Calculated properties

Within PBEsol, the strontium hafnium tin oxide Sr3Hf2SnO9 (P-3m1, No. 164) is found to have a lattice constant a of 5.775 Å, a lattice constant c of 7.073 Å, a density of 7.173 g/cm³ and a mean distance to the nearest neighbour of 2.210 Å.
the lead zirconium titanium oxide Pb2ZrTiO6 (Pmm2, No. 25) was studied in r²SCAN, where its lattice constant a equals 4.030 Å, its lattice constant b equals 7.975 Å, its lattice constant c equals 4.300 Å, its density equals 7.805 g/cm³, its mean distance to the nearest neighbour equals 2.039 Å and its shortest distance from Zr to its first shell of neighbours equals 1.967 Å.
Within r²SCAN, intermetallic AuAgSn3 (C2, No. 5) (under uniaxial strain of +4.5% in the [100] direction) is found to have a lattice constant a of 12.30 Å, a lattice constant b of 6.154 Å, a lattice constant c of 6.305 Å, a density of 9.208 g/cm³, a mean distance to the nearest neighbour of 2.820 Å and a shortest distance from Au to its first shell of neighbours of 2.793 Å.
the indium antimonide InSb (under uniaxial strain of +0.5% in the [111] direction) was studied in r²SCAN, where its lattice constant a equals 6.562 Å, its density equals 5.561 g/cm³, its mean distance to the nearest neighbour equals 2.840 Å, its shortest distance from In to its first shell of neighbours equals 2.840 Å, its longest distance from In to its first shell of neighbours equals 2.845 Å and its mean transverse strain equals -0.097 %. As measured, unstrained InSb (F-43m) has a density of 5.775 g/cm³ (298 K). As measured, unstrained InSb (sphalerite, F-43m) has a = 6.479 Å (298 K).
Within rVV10, Sc2Ge2Se2S3 (P3m1, No. 156) (-0.5% biaxial strain parallel to (0001)) is found to have a lattice constant a of 3.855 Å, a lattice constant c of 15.68 Å, a density of 4.027 g/cm³, a mean distance to the nearest neighbour of 2.673 Å, a shortest distance from Ge to its first shell of neighbours of 2.735 Å and a longest distance from Ge to its first shell of neighbours of 2.830 Å.
Within PBEsol, Ga8P7As (R3) is found to have a lattice constant a of 9.452 Å, a lattice constant c of 11.56 Å, a density of 4.730 g/cm³ and a mean distance to the nearest neighbour of 2.337 Å.
GaAlB2N4 (P3m1, No. 156) (+1.5% biaxial strain parallel to (0001)) was studied in PBEsol, where its lattice constant a equals 2.898 Å, its lattice constant c equals 18.87 Å, its density equals 4.218 g/cm³, its mean distance to the nearest neighbour equals 1.680 Å, its shortest distance from B to its first shell of neighbours equals 1.512 Å and its longest distance from B to its first shell of neighbours equals 1.756 Å.
ordered In0.75Ga0.25As (R3m, No. 160) (+0.8% biaxial strain parallel to (0001)) was studied in r²SCAN, where its lattice constant a equals 4.278 Å, its lattice constant c equals 41.47 Å, its density equals 5.410 g/cm³, its mean distance to the nearest neighbour equals 2.580 Å, its shortest distance from Ga to its first shell of neighbours equals 2.455 Å and its longest distance from Ga to its first shell of neighbours equals 2.574 Å.
Nb3Rh (Pm-3n) was studied in PBEsol, where its lattice constant a equals 5.105 Å, its density equals 9.524 g/cm³, its mean distance to the nearest neighbour equals 2.628 Å, its shortest distance from Nb to its first shell of neighbours equals 2.553 Å and its longest distance from Nb to its first shell of neighbours equals 3.126 Å. Measurements on it find a = 5.115 Å (A15).
Within PBEsol, the hafnium tantalum carbide Hf2Ta3C5 (R-3m, No. 166) (-1% biaxial strain parallel to (0001)) is found to have a lattice constant a of 3.148 Å, a lattice constant c of 39.30 Å, a density of 14.18 g/cm³, a mean distance to the nearest neighbour of 2.229 Å, a shortest distance from Ta to its first shell of neighbours of 2.219 Å and a longest distance from Ta to its first shell of neighbours of 2.219 Å.
Within PBE+U, intermetallic Li6EuAl6 (C2/m, No. 12) is found to have a lattice constant a of 10.88 Å, a lattice constant b of 9.351 Å, a lattice constant c of 5.266 Å and a β of the conventional cell of 118.6 °.
Within PBEsol, the indium gallium aluminum nitride In2GaAlN4 (Pm, No. 6) (under uniaxial strain of +1% in the [001] direction) is found to have a lattice constant a of 5.463 Å, a lattice constant b of 3.320 Å, a lattice constant c of 5.826 Å, a density of 6.010 g/cm³, a mean distance to the nearest neighbour of 1.967 Å and a shortest distance from Ga to its first shell of neighbours of 1.922 Å.
ordered W0.75Mo0.25Si2 (C2/m, No. 12) (under uniaxial strain of -2.25% in the [100] direction) was studied in PBEsol, where its lattice constant a equals 12.11 Å, its lattice constant b equals 3.220 Å, its lattice constant c equals 8.462 Å, its density equals 9.164 g/cm³, its mean distance to the nearest neighbour equals 2.576 Å and its shortest distance from W to its first shell of neighbours equals 2.579 Å.
Within PBE, Ba3ZrTi2O9 (Cmmm) (-0.8% uniaxial strain along [100]) is found to have a lattice constant a of 5.742 Å, a lattice constant b of 17.39 Å, a lattice constant c of 4.132 Å, a density of 5.981 g/cm³, a mean distance to the nearest neighbour of 2.175 Å and a shortest distance from O to its first shell of neighbours of 1.974 Å.
Within PBE, a 2D sheet of ordered Hg0.5Zn0.5Cl2 (uniaxially strained in-plane by +3%, normal to a shortest lattice vector) is found to have a lattice constant a of 3.730 Å, a lattice constant b of 6.748 Å, a mean distance to the nearest neighbour of 2.549 Å, a height between the outermost atoms of 2.869 Å, a shortest distance from Zn to its first shell of neighbours of 2.516 Å and a longest distance from Zn to its first shell of neighbours of 2.530 Å.
the gadolinium silver silicide GdAgSi2 (C2/m, No. 12) was studied in PBE+U, where its lattice constant a equals 16.90 Å, its lattice constant b equals 8.656 Å, its lattice constant c equals 4.479 Å and its β of the conventional cell equals 104.5 °.